Simulation summary

When a complex of scandium replacing hafnium and strontium replacing hafnium in orthorhombic HfO<sub>2</sub> (hafnium oxide) (Pca2<sub>1</sub>) (charge-state-specific ground-state geometry) is calculated with DFT (r2SCAN) (remark: not checked against measurements), the relaxation volume (charge -1, Fermi level at the valence band top) is 14.0 Å³, the relaxation volume (charge -1, Fermi level at the conduction band bottom) is 12.2 Å³, the slope of the formation energy with tensile biaxial strain in the (001) plane (charge -1, Fermi level at the valence band top) is -188 meV/% and the slope of the formation energy with tensile strain under uniaxial stress along [100] (charge -1, Fermi level at the valence band top) is -70 meV/%. When a complex of magnesium replacing aluminum and a vacant oxygen site in rhombohedral lanthanum aluminate (charge-state-specific ground-state geometry) is calculated with DD-r2SCAN (remark: rough, as the host's stress is far from linear; not checked against measurements), the relaxation volume (charge -1, Fermi level at the valence band top) is 4.9 Å³, the relaxation volume (charge -1, Fermi level at the conduction band bottom) is 6.2 Å³, the slope of the formation energy with tensile biaxial strain in the (001) plane (charge -1, Fermi level at the valence band top) is -96 meV/%, the slope of the formation energy with tensile strain under uniaxial stress along [100] (charge -1, Fermi level at the valence band top, minimum over orientations) is -79 meV/% and the slope of the formation energy with tensile strain under uniaxial stress along [100] (charge -1, Fermi level at the valence band top, maximum over orientations) is 6 meV/%. When B on Ga's site next to Ca on Ga's site in wurtzite GaN (P63mc) (in its lowest form at each charge) is calculated with DFT (r2SCAN) (remark: not checked against measurements), the relaxation volume (charge -1, Fermi level at the valence band top) is 2.1 Å³, the relaxation volume (charge -1, Fermi level at the conduction band bottom) is -3.7 Å³, the slope of the formation energy with tensile biaxial strain in the (001) plane (charge -1, Fermi level at the valence band top) is -113 meV/%, the slope of the formation energy with tensile strain under uniaxial stress along [100] (charge -1, Fermi level at the valence band top, minimum over orientations) is -85 meV/% and the slope of the formation energy with tensile strain under uniaxial stress along [100] (charge -1, Fermi level at the valence band top, maximum over orientations) is 57 meV/%. We ran hybrid DFT (HSE06) on a complex of hafnium replacing gallium and a vacant gallium site in monoclinic gallium oxide (charge-state-specific ground-state geometry) (remark: not checked against measurements) and found that its relaxation volume (charge 0) is 4.4 Å³. When a complex of platinum on a lattice site and antimony on a lattice site in diamond cubic silicon (charge-state-specific ground-state geometry) is calculated with DFT (r2SCAN) (remark: the spin is unsure), the relaxation volume (charge -1, Fermi level at the valence band top) is 10.7 Å³, the relaxation volume (charge -1, Fermi level at the conduction band bottom) is 13.5 Å³, the slope of the formation energy with tensile biaxial strain in the (001) plane (charge -1, Fermi level at the valence band top, minimum over orientations) is -202 meV/%, the slope of the formation energy with tensile biaxial strain in the (001) plane (charge -1, Fermi level at the valence band top, maximum over orientations) is -22 meV/%, the slope of the formation energy with tensile strain under uniaxial stress along [110] (charge -1, Fermi level at the valence band top, minimum over orientations) is -110 meV/% and the slope of the formation energy with tensile strain under uniaxial stress along [110] (charge -1, Fermi level at the valence band top, maximum over orientations) is 30 meV/%. When a complex of the fluorine self-interstitial and the fluorine self-interstitial in alpha-calcium fluoride (charge-state-specific ground-state geometry) is calculated with HSEsol (remark: the spin is unsure; not checked against measurements), the relaxation volume (charge +1, Fermi level at the valence band top) is 18.8 Å³ and the relaxation volume (charge +1, Fermi level at the conduction band bottom) is 29.9 Å³. We ran DD-r2SCAN on a complex of carbon replacing silicon and the potassium interstitial in α-quartz silica (P3<sub>2</sub>21) (charge-state-specific ground-state geometry) (remark: not checked against measurements) and found that its relaxation volume (charge 0) is 30.9 Å³. We ran hybrid DFT (HSE06) on the lithium interstitial in wurtzite beryllium oxide (in the energetically most favorable arrangement on its migration route) (remark: not checked against measurements) and found that its relaxation volume (charge +1, Fermi level at the valence band top) is 5.0 Å³ and its relaxation volume (charge +1, Fermi level at the conduction band bottom) is 13.0 Å³. When Y on Al's site next to Zn on Al's site in wurtzite AlN (P63mc) (in its lowest form at each charge) is calculated with DD-r2SCAN (remark: not checked against measurements), the relaxation volume (charge 0) is 15.5 Å³, the slope of the formation energy with tensile biaxial strain in the (001) plane (charge 0) is -421 meV/%, the slope of the formation energy with tensile strain under uniaxial stress along [100] (charge 0, minimum over orientations) is -154 meV/% and the slope of the formation energy with tensile strain under uniaxial stress along [100] (charge 0, maximum over orientations) is -142 meV/%. We ran DD-r2SCAN on a complex of carbon replacing aluminum and gallium replacing aluminum in corundum (alumina) (charge-state-specific ground-state geometry) (remark: not checked against measurements) and found that its relaxation volume (charge +1, Fermi level at the valence band top) is 4.6 Å³, its relaxation volume (charge +1, Fermi level at the conduction band bottom) is 12.6 Å³, its slope of the formation energy with tensile biaxial strain in the (001) plane (charge +1, Fermi level at the valence band top) is 72 meV/%, its slope of the formation energy with tensile strain under uniaxial stress along [100] (charge +1, Fermi level at the valence band top, minimum over orientations) is 21 meV/% and its slope of the formation energy with tensile strain under uniaxial stress along [100] (charge +1, Fermi level at the valence band top, maximum over orientations) is 29 meV/%. When a complex of carbon replacing oxygen and tungsten replacing indium in c-indium oxide (charge-state-specific ground-state geometry) is calculated with hybrid DFT (HSE06) (remark: not checked against measurements), the relaxation volume (charge +1, Fermi level at the valence band top) is -1.2 Å³, the relaxation volume (charge +1, Fermi level at the conduction band bottom) is 4.8 Å³, the slope of the formation energy with tensile biaxial strain in the (001) plane (charge +1, Fermi level at the valence band top) is 13 meV/%, the slope of the formation energy with tensile strain under uniaxial stress along [110] (charge +1, Fermi level at the valence band top, minimum over orientations) is -13 meV/% and the slope of the formation energy with tensile strain under uniaxial stress along [110] (charge +1, Fermi level at the valence band top, maximum over orientations) is 21 meV/%. We ran DFT (r2SCAN) on technetium replacing gallium in 3C-gallium phosphide (charge-state-specific ground-state geometry) (remark: not checked against measurements) and found that its relaxation volume (charge 0) is -2.3 Å³, its slope of the formation energy with tensile biaxial strain in the (001) plane (charge 0) is 15 meV/% and its slope of the formation energy with tensile strain under uniaxial stress along [110] (charge 0) is 7 meV/%. When a complex of aluminum replacing zinc and the hydrogen interstitial in zinc-blende ZnTe (charge-state-specific ground-state geometry) is calculated with DFT (r2SCAN) (remark: the pair may not be bound; not checked against measurements), the relaxation volume (charge +2, Fermi level at the valence band top) is 27.7 Å³, the relaxation volume (charge +2, Fermi level at the conduction band bottom) is 60.0 Å³, the slope of the formation energy with tensile biaxial strain in the (001) plane (charge +2, Fermi level at the valence band top, minimum over orientations) is -86 meV/%, the slope of the formation energy with tensile biaxial strain in the (001) plane (charge +2, Fermi level at the valence band top, maximum over orientations) is -75 meV/%, the slope of the formation energy with tensile strain under uniaxial stress along [110] (charge +2, Fermi level at the valence band top, minimum over orientations) is -51 meV/% and the slope of the formation energy with tensile strain under uniaxial stress along [110] (charge +2, Fermi level at the valence band top, maximum over orientations) is -34 meV/%. When Hf on Ge's site next to P on Ge's site in α-quartz GeO2 (P3121) (in its lowest form at each charge) is calculated with hybrid DFT (HSE06) (remark: not checked against measurements), the relaxation volume (charge +1, Fermi level at the valence band top) is 8.7 Å³, the relaxation volume (charge +1, Fermi level at the conduction band bottom) is 17.7 Å³, the slope of the formation energy with tensile biaxial strain in the (001) plane (charge +1, Fermi level at the valence band top) is -28 meV/%, the slope of the formation energy with tensile strain under uniaxial stress along [100] (charge +1, Fermi level at the valence band top, minimum over orientations) is -38 meV/% and the slope of the formation energy with tensile strain under uniaxial stress along [100] (charge +1, Fermi level at the valence band top, maximum over orientations) is 37 meV/%. We ran DD-r2SCAN on a complex of phosphorus replacing silicon and phosphorus replacing silicon in zircon-type ZrSiO<sub>4</sub> (charge-state-specific ground-state geometry) (remark: the pair may not be bound; not checked against measurements) and found that its relaxation volume (charge +2, Fermi level at the valence band top) is -2.8 Å³, its relaxation volume (charge +2, Fermi level at the conduction band bottom) is 5.8 Å³, its slope of the formation energy with tensile biaxial strain in the (001) plane (charge +2, Fermi level at the valence band top) is -21 meV/%, its slope of the formation energy with tensile strain under uniaxial stress along [100] (charge +2, Fermi level at the valence band top, minimum over orientations) is -11 meV/% and its slope of the formation energy with tensile strain under uniaxial stress along [100] (charge +2, Fermi level at the valence band top, maximum over orientations) is -9 meV/%. We ran DFT (r2SCAN) on a complex of the carbon interstitial and a vacant titanium site in orthorhombic Al<sub>2</sub>Ti (Cmmm) (a < b setting) and found that its relaxation volume (216-site supercell) is 2.4 Å³, its distance from the defect atom to the nearest Al atom is 2.01 Å, its distance from the C defect atom to the center of the vacant site is 2.13 Å and its Bader charge of the C defect atom is -2.75 e.